Simulation summary

Q: What does RPA@r²SCAN give for Te2Se (space group P-3m1)?
A: The total-energy difference E − E_P63mc is 42.87 meV per atom.